Calculated properties

Compound; Space group; Case; measured; Functional; Remark; Result
Al3B3N4As2; No. 156; -; -; DFT-LDA; -; electronic density of states near the Fermi level (within about 0.4 eV) 0.127 states/eV per atom
ZrHf5N6; No. 10; -; -; PW91; -; electronic density of states near the Fermi level (within about 0.4 eV) 0.284 states/eV per atom
Al7CuRu8; No. 139; biaxial ε_∥ = +1.5%, (001) plane; -; BLYP; -; electronic density of states near the Fermi level (within about 0.4 eV) 0.855 states/eV per atom
La2Mn3Ir3Ge4; P2/m; +1.5% biaxial strain in the (001) plane, other dimensions held; -; GGA-PBEsol; -; "electronic density of states near the Fermi level (within about 0.4 eV) 0.660 states/eV per atom; DOS spin polarization near E_F -40.11 %; largest local magnetic moment (spin contribution) 2.618 μ_B; mean in-plane normal stress in the tension-positive convention 4.737 GPa"
Mo2CsO6; No. 227; -; -; GGA-PBE; -; "electronic density of states near the Fermi level (within about 0.4 eV) 0.453 states/eV per atom; DOS spin polarization near E_F 45.76 %; largest local magnetic moment (spin contribution) 0.390 μ_B"
GeBiTe2; C2/m; -; -; PW91; -; electronic density of states near the Fermi level (within about 0.4 eV) 0.461 states/eV per atom
Ni2Fe; No. 63; -; -; GGA-PBEsol; -; "electronic density of states near the Fermi level (within about 0.4 eV) 0.932 states/eV per atom; DOS spin polarization near E_F -56.57 %; largest local magnetic moment (spin contribution) 2.752 μ_B"
Co; No. 225; -; -; GGA-PBE; doubtful; electronic density of states near the Fermi level (within about 0.4 eV) 2.245 states/eV per atom
Pd3Co2Si10; No. 139; -; -; GGA-PBEsol; -; electronic density of states near the Fermi level (within about 0.4 eV) 0.261 states/eV per atom
NbTa2Ti3C6; No. 156; -; -; SCAN; -; electronic density of states near the Fermi level (within about 0.4 eV) 0.271 states/eV per atom
Bi3Eu; No. 123; biaxial ε_∥ = +0.75%, (001) plane; -; GGA-PBEsol; -; "electronic density of states near the Fermi level (within about 0.4 eV) 1.123 states/eV per atom; largest local magnetic moment (spin contribution) 6.802 μ_B"
Mo3VSe4Te4; Cm; +0.5% uniaxial strain along [100]; -; vdW-DF-C09; -; electronic density of states near the Fermi level (within about 0.4 eV) 0.458 states/eV per atom
Mo2W3Si10; No. 12; -; -; GGA-PBEsol; -; electronic density of states near the Fermi level (within about 0.4 eV) 0.126 states/eV per atom
Hf2Zr3TaN6; P3m1; -3% biaxial strain in the (0001) plane; -; GGA-PBE; -; "electronic density of states near the Fermi level (within about 0.4 eV) 0.314 states/eV per atom; strain-induced change in total energy 40.32 meV per atom; mean in-plane normal stress in the tension-positive convention -19.20 GPa"
ZrHfSi4; No. 51; (010) in-plane biaxial strain of +1%, no out-of-plane cell relaxation; -; GGA-PBE; -; "electronic density of states near the Fermi level (within about 0.4 eV) 0.259 states/eV per atom; strain-induced change in total energy 3.022 meV per atom; mean in-plane normal stress in the tension-positive convention 2.899 GPa"
Au3InSe2; No. 51; -; -; PBEsol+D3(BJ); doubtful: the average over energy may be far from the value at the Fermi level itself, and can even change the other way; electronic density of states near the Fermi level (within about 0.4 eV) 0.275 states/eV per atom
PdCrOSe; No. 6; -; -; WC; -; "electronic density of states near the Fermi level (within about 0.4 eV) 0.595 states/eV per atom; largest local magnetic moment (spin contribution) 2.413 μ_B"
PdCo2RuSi8; No. 123; under 8 GPa pressure; -; vdW-DF; -; electronic density of states near the Fermi level (within about 0.4 eV) 0.312 states/eV per atom
PtTi6ZrSi8; No. 6; +0.75% strain applied along the [001] axis; -; optB88-vdW; -; electronic density of states near the Fermi level (within about 0.4 eV) 0.523 states/eV per atom
ScB5N6; No. 187; -; -; DFT-LDA; -; electronic density of states near the Fermi level (within about 0.4 eV) 0.122 states/eV per atom
Mo5W2N7; No. 187; biaxial ε_∥ = +1%, (0001) plane; -; r2SCAN meta-GGA; -; "electronic density of states near the Fermi level (within about 0.4 eV) 0.559 states/eV per atom; strain-induced change in total energy 4.266 meV per atom; mean in-plane normal stress in the tension-positive convention 6.827 GPa"
MoTiN2; C2; -; -; GGA-PBE; -; electronic density of states near the Fermi level (within about 0.4 eV) 0.478 states/eV per atom
FeTe; No. 63; -; FeTe (P4/nmm): ordered moment = 2 μB (for Fe, approximate value, slight excess Fe, neutron diffraction); GGA-PBEsol; not the ground state; "electronic density of states near the Fermi level (within about 0.4 eV) 1.320 states/eV per atom; largest local magnetic moment (spin contribution) 1.393 μ_B"
WTaS2Se2; No. 156; biaxial ε_∥ = +1.5%, (0001) plane; -; GGA-PBEsol; -; electronic density of states near the Fermi level (within about 0.4 eV) 0.340 states/eV per atom
Si2CGe; No. 156; +2.25% uniaxial deformation along [1-100], cell otherwise fixed; -; GFN1-xTB (tight binding); -; electronic density of states near the Fermi level (within about 0.4 eV) 0.177 states/eV per atom
IrTi5Hf2Si8; No. 6; -; -; GGA-PBEsol; -; electronic density of states near the Fermi level (within about 0.4 eV) 0.478 states/eV per atom
HfAl; Pmma; -; -; GGA-PBEsol; -; "electronic density of states near the Fermi level (within about 0.4 eV) 0.752 states/eV per atom; ΔE relative to the P-6m2 configuration -103.1 meV per atom"
Pt2VSi3; No. 26; biaxial ε_∥ = +2%, (001) plane; -; DFT-LDA; -; "electronic density of states near the Fermi level (within about 0.4 eV) 0.345 states/eV per atom; strain-induced change in total energy 12.02 meV per atom; mean in-plane normal stress in the tension-positive convention 6.838 GPa"
Cd2Co; No. 70; -; -; RPBE; -; "electronic density of states near the Fermi level (within about 0.4 eV) 0.725 states/eV per atom; DOS spin polarization near E_F -47.66 %; largest local magnetic moment (spin contribution) 1.344 μ_B"
HfMo5CN5; P3m1; -4.5% biaxial strain in the (11-20) plane; -; GGA-PBE; -; electronic density of states near the Fermi level (within about 0.4 eV) 0.406 states/eV per atom
Al8Cu2PtRu; No. 21; biaxial ε_∥ = -2.25%, (001) plane; -; r2SCAN meta-GGA; -; "electronic density of states near the Fermi level (within about 0.4 eV) 0.378 states/eV per atom; strain-induced change in total energy 10.68 meV per atom; mean in-plane normal stress in the tension-positive convention -5.381 GPa"
Al3In3N5P; No. 156; biaxial ε_∥ = +0.8%, (0001) plane; -; GGA-PBEsol; -; "electronic density of states near the Fermi level (within about 0.4 eV) 0.142 states/eV per atom; mean in-plane normal stress in the tension-positive convention 0.855 GPa"